Pd2TiZn3 (P4mm, no. 99)
functional: r2SCAN
ρλ product along the least favorable axis: 32.5 ×10⁻¹⁶ Ω m²

Mg5Zr3 (Cmmm, no. 65)
functional: r2SCAN
enthalpy of formation: 0.06 eV per atom

RuTiZr (Imma, no. 74)
functional: r2SCAN
average volume per atom: 17.4 Å^3/atom

LiNa2PS4 (I-42m, no. 121)
functional: r2SCAN
average volume per atom: 19.8 Å^3/atom

Sr7Mn4O15 (P21/c)
functional: r2SCAN+U shifted to the HSE06 gap
long-wavelength index of refraction: 2.11
high-frequency dielectric constant ε∞: 4.44
refractive index at 589 nm: 2.19
double refraction at long wavelengths: 0.062
optical anisotropy Δn (589 nm): 0.073
Abbe number: 18

Cu3Ga8Lu3 (Immm, no. 71)
functional: r2SCAN
volume-normalized absorption cross section of a small nanosphere in water (400–700 nm): 10 μm²/μm³
volume-normalized absorption cross section of a small nanosphere in water (700–1350 nm): 3.6 μm²/μm³

I6VZr (P-31m, no. 162)
functional: r2SCAN+U+rVV10
pressure derivative of the band gap: -60.8 meV/GPa
computed band gap volume deformation potential: 0.75 eV
computed direct-gap volume deformation potential aV: 0.71 eV
slope of ln(magnetic moment) vs. ln(volume): 0.03
bulk modulus: 12.4 GPa

AlKP (C2/m, no. 12)
functional: r2SCAN
effective mass of electrons along the crystallographic b axis: 0.38 m0
me* at 5° from a: 0.39 m0
electron effective mass in a direction tilted 5 degrees from the perpendicular to the ab plane: 2.7 m0

Ag2In2SiS6 (Cc)
functional: r2SCAN
ΔE(VB1–VB2): 0.09 eV

Ac2ErO6Tb (P21/c, no. 14)
functional: r2SCAN
enthalpy of formation: -3.77 eV per atom

Na2Cu7O2(SeO3)4Cl4 (P-1)
functional: r2SCAN
electron effective mass at 3° from the b axis: 21 m0

CrMnP2 (Pmn21, no. 31)
functional: r2SCAN
principal component of the electric field gradient at the chromium site: -1.69 ×10²¹ V/m²
EFG asymmetry parameter η at the Cr site: 0.56
absolute value of eQV_zz/h at the chromium nucleus: 6.13 MHz
highest zero-field quadrupole resonance frequency of the Cr nuclei: 3.22 MHz
principal component of the electric field gradient at the manganese site: -2.71 ×10²¹ V/m²
EFG asymmetry parameter η at the Mn site: 0.93

Fe2Pt9Au (P4/mmm)
functional: r2SCAN
n(Fe 3d) per atom summed over filled states: 6.4
occupied Fe 3d band centre relative to EF: -4.19 eV
n(Pt 5d) per atom summed over filled states: 9.0
occupied Pt 5d band centre relative to EF: -3.49 eV
n(Au 5d) per atom summed over filled states: 9.6
occupied Au 5d band centre relative to EF: -4.52 eV

TiIr4Ga3 (Pmma)
functional: r2SCAN
n(Ti 3d) per atom summed over filled states: 2.8
occupied Ti 3d band centre relative to EF: -3.30 eV
n(Ir 5d) per atom summed over filled states: 8.1
occupied Ir 5d band centre relative to EF: -3.52 eV
n(Ga 4s) per atom summed over filled states: 1.0
occupied Ga 4s band centre relative to EF: -8.46 eV

Nb2Pt3Ta (Pmma, no. 51)
functional: r2SCAN
Drude plasma frequency: 4.77 eV
Fermi-surface rms average of vF: 5.61 ×10⁵ m/s
product of resistivity and mean free path: 13.1 ×10⁻¹⁶ Ω m²
minimum plasma frequency: 3.06 eV
maximum plasma frequency: 6.49 eV
product of resistivity and electron mean free path along the most favourable axis: 7.94 ×10⁻¹⁶ Ω m²

Cs3Bi2NpSe6 (C2/m)
functional: r2SCAN+rVV10 shifted to the HSE06 gap
long-wavelength index of refraction: 2.57
high-frequency dielectric constant ε∞: 6.62
refractive index at 589 nm: 2.80
double refraction at long wavelengths: 0.155
optical anisotropy Δn (589 nm): 0.221
direct absorption edge (α = 1 μm⁻¹): 2.57 eV

Ge2Zr3 (P4/mbm, no. 127)
functional: r2SCAN
n(Zr 4d) per atom summed over filled states: 3.1
occupied Zr 4d band centre relative to EF: -1.69 eV
n(Ge 4s) per atom summed over filled states: 1.3
occupied Ge 4s band centre relative to EF: -8.96 eV
n(Ge 4p) per atom summed over filled states: 3.0
occupied Ge 4p band centre relative to EF: -2.91 eV

AlBaMg11 (C2/m, no. 12)
functional: r2SCAN
interband contribution to ε2 at 3 eV: 5.0
interband contribution to ε2 at 5 eV: 1.2

Na2NiNpO6 (I4/mmm, no. 139)
functional: r2SCAN + SOC
total spin magnetisation (μ₀M_spin): 0.10 T

EuLa2Pb3Pt3 (Amm2, no. 38)
functional: r2SCAN
absolute value of eQV_zz/h at the europium nucleus: 59.5 MHz
highest zero-field quadrupole resonance frequency of the Eu nuclei: 17.6 MHz

Cl3HMn (P-1, no. 2)
functional: HSE06
computed energy gap: 4.72 eV

NbPdZn2 (P4/mmm)
functional: r2SCAN
4d-projected local density of states at the Fermi level per eV per niobium atom: 0.88
4d-projected local density of states at the Fermi level per eV per palladium atom: 0.20
3d-projected local density of states at the Fermi level per eV per zinc atom: 0.014

antifluorite Li2S (Fm-3m)
functional: HSE06
computed energy gap: 4.34 eV

InLaPdRh (P-6m2, no. 187)
functional: r2SCAN
interband contribution to ε2 at 3 eV: 9.3
interband contribution to ε2 at 5 eV: 6.7